Simulation summary

With r²SCAN + dilute-defect thermodynamics, we obtain for ZrSi [Cmcm] (0.2 at.% excess Si) (remark: this method missed its lab check on diffusion in compounds; a lower path may exist) an effective activation energy at 300 °C of diffusion by the Zr vacancy, formation plus migration (along a) of 3.97 eV, an effective activation energy at 300 °C of diffusion by the Si antisite-vacancy pair, formation plus migration (along a) of 3.14 eV and an effective activation energy at 300 °C of diffusion by the Zr interstitial, formation plus migration (along a) of 11.26 eV.
Calculations on ZrSi2 [#63] (off-stoichiometric, +0.2 at.% Si) with RPBE + dilute-defect thermodynamics (remark: the same calculation in r2SCAN missed its lab check on diffusion in compounds; a lower path may exist) yield an effective activation energy at 300 °C of diffusion by the Zr vacancy, formation plus migration (along c) of 4.92 eV, an effective activation energy at 300 °C of diffusion by the divacancy, formation plus migration (along c) of 3.82 eV and an effective activation energy at 300 °C of diffusion by the Zr interstitial, formation plus migration (along c) of 7.35 eV.
Calculations on Zr2Si [#140] (off-stoichiometric, +0.2 at.% Zr) with RPBE + dilute-defect thermodynamics (remark: the same calculation in r2SCAN missed its lab check on diffusion in compounds) yield an effective activation energy at 300 °C of diffusion by the Zr vacancy, formation plus migration (in the basal plane) of 6.09 eV.
Calculations on Zr4Al3 [#191] (off-stoichiometric, +0.2 at.% Al) with RPBE + dilute-defect thermodynamics (remark: the same calculation in r2SCAN missed its lab check on diffusion in compounds) yield an effective activation energy at 300 °C of diffusion by the Zr vacancy, formation plus migration (along c) of 1.68 eV.